First-principles data

The reaction Si-O + H2 → Si-H + H-O of one molecule with one Si-O bond in normal-density SiO2 continuous random network generated by bond switching (single typical site: bond length 1.62 Å, Si under attack with 4 O neighbors, departing O with 2 Si neighbors and a bond angle of 127°) was studied in r²SCAN on r²SCAN+rVV10 geometries (remark: the same calculation in r2SCAN+rVV10 missed its lab check on reaction energies; the glass is a bond-switching model), where its energy of reaction from the separated gas molecule and glass, negative when energetically favored equals 1.79 eV.
*AlCl2F → *AlClF + *Cl on NiAl(100) (Al-terminated) was studied in optB88-vdW//rev-vdW-DF2 (remark: this method puts whole depositions too far uphill), where its reaction energy for separately adsorbed reactants and products equals 0.01 eV.
HCHO* → HCO* + H* on Ru(0001) precovered with 11.8 F/nm² (in-plane cell area 1.02 nm²) was studied in RPBE//rev-vdW-DF2 (remark: not checked against measurements), where its reaction energy for separately adsorbed reactants and products equals 1.15 eV.
Within RPBE//r²SCAN+rVV10, the ligand transfer F* + BCl3 → Cl* + BFCl2, which hands Cl to a top Al atom (originally bonded to 5 F; already with 2 Cl in place of as many F) on α-AlF3(01-12) at its fivefold site (1.92 nm² cell) (remark: not checked against measurements; other bonds change too; the ligand ends on another atom) is found to have an overall reaction energy, separated reactants to separated products of -0.34 eV.
The etch step Br2(g) → 2 Br (near the surface, with no covalent bond to it), with none of the surface's bonds parted (the first reaction of Br2 near the Si-Si back bond of (*Si)3SiCl) on Si(111) capped by a monolayer of Cl, one on each topmost Si (surface area of 1.15 nm² per cell) was studied in rev-vdW-DF2//r²SCAN+rVV10 (remark: not checked against measurements; the path was followed in a higher electronic state), where its product energy with respect to the separated reactants equals 1.93 eV.
Within r²SCAN+rVV10//rev-vdW-DF2, the dissociation of adsorbed SiH2Cl2 into adsorbed SiH2Cl and Cl on PF3-precovered Ni/Si-terminated NiSi(111) (2.6 PF3/nm²) (in-plane cell area 1.16 nm²) (remark: not checked against measurements) is found to have a reaction energy for separately adsorbed reactants and products of -1.64 eV.
Within rev-vdW-DF2, the reaction Ti(CH3CH(CH2)CH3)CpCl2* → TiCpCl2* + CH3CH(CH2)CH3* on Al-terminated γ-TiAl(110) (remark: this method puts whole depositions too far uphill) is found to have a reaction energy for separately adsorbed reactants and products of -0.64 eV.
Within optB88-vdW//rev-vdW-DF2, the reaction SiH2I2* → SiH2I* + I* on Ru/Si-terminated CsCl-type RuSi(110) precovered with 7.2 Cl per nm² (in-plane cell area 0.97 nm²) (remark: not checked against measurements; the layer rearranges into a higher form than its reference, and a lower one may exist; an adsorbed state may be short-lived; the surface itself rearranges) is found to have a reaction energy for separately adsorbed reactants and products of -0.45 eV.
The reaction SiH2Cl* → SiH2* + Cl* (further dissociation; following SiH2Cl2 → SiH2Cl* + Cl*; the grafted Si is bonded to one Pt of the surface) on bare Pt(111) (1.07 nm² cell) was studied in RPBE//r²SCAN+rVV10 (remark: not checked against measurements; its electronic state is in doubt), where its reaction energy ΔE equals 0.19 eV and its ΔEr to the product at the lowest-energy site found equals 0.32 eV.
Within r²SCAN+rVV10//rev-vdW-DF2, the reaction Ru(acac)2(CO)* → Ru(acac)2* + CO* on Al/Ru-terminated RuAl(110) (acac: acetylacetonate) (remark: this method puts whole depositions too far uphill; the slab's lower magnetic state isn't used) is found to have a reaction energy for separately adsorbed reactants and products of -0.33 eV.
the reaction Al(CH3CH(CH2)CH3)2* + Ni(tmeda)Cl2* → Al(CH3CH(CH2)CH3)2Cl* + Ni(tmeda)Cl* on Al-terminated Ni2Al3(10-11) (tmeda: tetramethylethylenediamine) was studied in RPBE//rev-vdW-DF2 (remark: this method puts whole depositions too far uphill), where its reaction energy for separately adsorbed reactants and products equals -0.49 eV.
CH3CH2OH* → CH3CH2O* + H* on Ir(111) with 1.9 hfac ligands per nm² preadsorbed (1.61 nm² cell, hfac: hexafluoroacetylacetonate) was studied in rev-vdW-DF2 (remark: not checked against measurements), where its reaction energy for separately adsorbed reactants and products equals 0.53 eV.
Within r²SCAN+rVV10//rev-vdW-DF2, the dissociation HCOOH* → HCOO* + H* on the Mo(110) surface precovered with 1.1 toluene molecules per nm² (in-plane cell area 1.75 nm²) (remark: not checked against measurements) is found to have a reaction energy for separately adsorbed reactants and products of -1.31 eV.
Within rev-vdW-DF2, the elementary step Hf(CH3O)* + H* -> Hf* + CH3OH* on the Si-terminated HfSi(210) surface (axes b < c < a) (remark: this method puts whole depositions too far uphill) is found to have a reaction energy for separately adsorbed reactants and products of 1.60 eV.
Within RPBE//r²SCAN+rVV10, the etch step Cl2(g) → Cl (on a further Ge) + Cl (on a further Ge), with the surface's Ge-Ge and Ge-Ge parted, and Ge-F formed (the first reaction of Cl2 near the Ge-Ge back bond of (*Ge)GeF3; once the site has reacted with 2 F2) on Ge(111) capped by a monolayer of F, one on each topmost Ge (surface area of 1.25 nm² per cell) (remark: not checked against measurements; a ligand bridges two atoms, which the equation doesn't show; an adsorbed atom starts beneath the surface) is found to have a product energy with respect to the separated reactants of -0.40 eV.
Within r²SCAN+rVV10//rev-vdW-DF2, the reaction SiHI2* → SiI2* + H* on Mo/Si-terminated tetragonal MoSi2(110) (remark: not checked against measurements) is found to have a reaction energy for separately adsorbed reactants and products of 0.37 eV.
Within rev-vdW-DF2, SiFI₂* → SiI₂* + F* on Si/Ti-terminated Ti₅Si₃(0001) (remark: not checked against measurements; the program warned about an electronic state) is found to have a reaction energy for separately adsorbed reactants and products of -1.24 eV.
Within optB88-vdW//rev-vdW-DF2, the reaction Zr(C2H4)CpCl2* → ZrCpCl2* + C2H4* on Al-terminated D023-ZrAl3(110) (remark: this method puts whole depositions too far uphill) is found to have a reaction energy for separately adsorbed reactants and products of -0.41 eV.
the reaction Co(tmeda)Cl2* + Si(CH3)3* → Co(tmeda)Cl* + SiCl(CH3)3* on Co(0001) (tmeda: tetramethylethylenediamine) was studied in RPBE//rev-vdW-DF2 (remark: this method puts whole depositions too far uphill; a bond is so stretched that an adsorbate may be little more than its pieces; a pose with a barely broken bond is lower), where its reaction energy for separately adsorbed reactants and products equals 0.24 eV.
the reaction RhCp(CO)2* → RhCp(CO)* + CO* on Rh(100) was studied in rev-vdW-DF2 (remark: this method puts whole depositions too far uphill; an adsorbate's ring lies on the surface, and has nearly left its metal; a ligand is bound by another atom than usual), where its reaction energy for separately adsorbed reactants and products equals -0.39 eV.
Ta(CH3OH)(CH3O)3(NH2)(ads) → Ta(CH3O)3(NH2)(ads) + CH3OH(ads) on ε-TaN(10-11) (N termination) was studied in optB88-vdW//rev-vdW-DF2 (remark: this method puts whole depositions too far uphill), where its reaction energy for separately adsorbed reactants and products equals -0.87 eV.
adsorbed COH → adsorbed CO + adsorbed H on θ-CuAl2(101) with Al/Cu termination was studied in optB88-vdW//rev-vdW-DF2 (remark: not checked against measurements), where its reaction energy for separately adsorbed reactants and products equals -0.69 eV.
The reaction Si-O + HF → Si-F + H-O of one molecule with one Si-O bond in vitreous Na2Si2O5 (single typical site: bond length 1.61 Å, Si under attack with 4 O neighbors, departing O with 2 Si neighbors and a bond angle of 162°) was studied in r²SCAN on r²SCAN+rVV10 geometries (remark: the same calculation in r2SCAN+rVV10 missed its lab check on reaction energies; a learned potential made the glass; other bonds change too; the search is unsure in glasses with a metal), where its energy of reaction from the separated gas molecule and glass, negative when energetically favored equals -0.07 eV.
The etch step (*Ge)SiCl3 + H(g) → *Ge• + SiHCl3(g) (H• breaking the last Si-Ge back bond, from the Si side; once the site has reacted with 2 Cl2) on Si0.5Ge0.5(100)-(2×1), with one Cl on each dimer atom (at a site with one Si that starts bonded to Cl at 2.07, Cl at 2.07, Cl at 2.08, Cl at 2.69 and Ge at 2.55 Å, whose 2.55 Å bond breaks, 1.22 nm² cell) was studied in HSE06-D3(BJ)//r²SCAN+rVV10 (remark: not checked against measurements; includes the strain of a crowded layer; may include the relief of strain in an etched pit; one random arrangement of the alloy; other bonds change too), where its overall reaction energy (isolated reactants to isolated products) equals -3.39 eV.
The reaction As-Se + NH3 → As-NH2 + H-Se of one molecule with one As-Se bond in amorphous As2Se3 (at one 2.5 Å bond picked as typical, with the attacked As bonded to 3 Se, and the leaving Se to 2 As at an angle of 88° to the bond) was studied in r²SCAN+rVV10 (remark: this method missed its lab check on reaction energies; a learned potential made the glass; the attacked bond doesn't fully break), where its energy of reaction from the separated gas molecule and glass, negative when energetically favored equals 1.02 eV.
Within RPBE//rev-vdW-DF2, the reaction Ti(N(CH3)2)3(Cp)* → Ti(N(CH3)2)3* + (Cp)* on N/Ti-terminated TiN(100) (remark: this method puts whole depositions too far uphill) is found to have a reaction energy for separately adsorbed reactants and products of -1.41 eV.
Within r²SCAN on r²SCAN+rVV10 geometries, the reaction S-S + CH3OH → S-OCH3 + H-S of one molecule with one S-S bond in vitreous GeS2 (at one 2.06 Å bond picked as typical, with the attacked S bonded to 1 S and 1 Ge, and the leaving S to 2 S at an angle of 107° to the bond) (remark: the same calculation in r2SCAN+rVV10 missed its lab check on reaction energies; a learned potential made the glass) is found to have an energy of reaction from the separated gas molecule and glass, negative when energetically favored of 1.02 eV.
the reaction Hf(N(CH3)2)3Cp(NH)* → Hf(N(CH3)2)2Cp(NH)* + N(CH3)2* on Hf/N-terminated HfN(100) was studied in rev-vdW-DF2 (remark: this method puts whole depositions too far uphill), where its reaction energy for separately adsorbed reactants and products equals -0.35 eV.
The ligand transfer F* + SiCl2(CH3)2 → Cl* + SiFCl(CH3)2, which hands Cl to a top Mg atom (originally bonded to 5 F) on MgF2(110) (surface area of 1.58 nm² per cell) was studied in rev-vdW-DF2//r²SCAN+rVV10 (remark: not checked against measurements; the ligand ends on another atom), where its E(separated products) − E(most strongly bound state found) equals 1.20 eV.
The etch step (*N)(*O)2SiF + H2O(g) → (*O)2SiF(OH) + *NH (H2O breaking the Si-N back bond) on amorphous Si2N2O with 1.7 NH2, 3.4 OH and 3.4 NH per nm² (at the Si that starts bonded to F at 1.59, O at 1.62, O at 1.62 and N at 1.70 Å, whose 1.70 Å bond breaks, 1.18 nm² cell) was studied in HSE06-D3(BJ)//r²SCAN+rVV10 (remark: not checked against measurements; its edge-sharing tetrahedra may be unusually reactive; one patch of a glass that a learned potential made; one site of one small amorphous model; the path runs on past a lower adduct; the surface is metastable, as it has a lower form), where its energy of reaction (infinitely separated reactants to product) equals -0.22 eV.
Within rev-vdW-DF2//r²SCAN+rVV10, the reaction In(CH3)2* + H* → InCH3* + CH4(g) (elimination from an adsorbed fragment; the group's CH3 leaves with the other site's H) at two bonded surface atoms (In-H and N-In(CH3)2) on otherwise bare InN(10-10) (A = 1.61 nm² per surface cell) (remark: not checked against measurements; the initial surface has a lower form; the surface rearranged as it relaxed) is found to have a reaction energy to the separated products of -0.23 eV and a reaction energy with products still adsorbed of -0.42 eV.
the surface reaction SiH2Cl2(a) → SiHCl2(a) + H(a) on the Si termination of NbSi2(10-12) in the presence of 13.7 preadsorbed Si atoms per nm² (in-plane cell area 1.53 nm²) was studied in rev-vdW-DF2 (remark: not checked against measurements; the surface itself rearranges; the layer has a lower arrangement that the search missed), where its reaction energy for separately adsorbed reactants and products equals -0.89 eV.